Computed values

formula  symmetry  method  formation energy from the elements [eV atom⁻¹]
Co₂TaGa  Fm-3m  r2SCAN+rVV10  -0.38
RbHf₂Br₉  P2/c  r2SCAN+rVV10  -1.68